Simulation summary

crystal, symmetry, method, bulk modulus [GPa]
MoPd₃, R3̄m, PBEsol, 223